Simulation summary

* TaNiB (Cmcm), at the r2SCAN equilibrium geometry, lattice constants ordered c < a < b: r2SCAN + SOC + Boltzmann transport with a constant mean free path (remark: not checked against measurements) orbital contribution to the transverse MR ratio (3-axis avg., B·λ = 100 T·nm) 1.3 %, orbital contribution to the transverse MR ratio (3-axis avg., B·λ = 1000 T·nm) 48 %, longitudinal orbital magnetoresistance Δρ/ρ at Bℓ = 100 T nm, averaged over three axes 0.40 %, longitudinal orbital magnetoresistance Δρ/ρ at Bℓ = 1000 T nm, averaged over three axes 11 %